gaseous MoCl4(OtBu), name: (tert-butoxo)tetrachloromolybdenum / ωB97M-V//ωB97X-D3(BJ) (remark: not checked against measurements; spin-contaminated) / E(neutral) − E(anion) with both at the neutral equilibrium geometry 2.65 eV
OAc⁻ + TiCl₃ fragmentation channel in DEA to gaseous TiCl₃(OAc) / B2GP-PLYP-D3(BJ)//ωB97X-D3(BJ) (remark: not checked against measurements) / thermodynamic threshold energy at 0 K 1.05 eV
amorphous In-Ga-Zn oxide (In:Ga:Zn = 4:2:3), O atom (bonded to 3 In and 1 Ga; 3.54 Å from the defect) at interstitial H (charge +1; as a hydroxyl; nearest metals Zn at 2.5 Å, Zn at 2.5 Å, In at 2.5 Å, Ga at 2.8 Å and Ga at 2.8 Å) / LAK on r²SCAN geometries (remark: such values missed their lab check; a learned potential made the glass) / oxygen-17 quadrupolar coupling C_Q -2.39 MHz
amorphous Ga-Zn oxide (Ga:Zn = 5:1), Ga atom (neighbours O at 1.85, 1.88, 1.89, 1.93 and 2.26 Å; nearest metal Ga at 3.08 Å; 3.48 Å from the defect) at interstitial H (charge +1; as a hydroxyl; nearest metals Ga at 2.3 Å, Ga at 2.4 Å, Zn at 2.4 Å, Ga at 2.7 Å and Ga at 2.8 Å) / HSE06 ΔSCF on r²SCAN geometries (remark: not checked against measurements; a learned potential made the glass; without the cell's charged background, about 0.2 eV higher per unit of positive charge) / ΔE_B(Ga 2p) with respect to the pristine-film Ga average -0.09 eV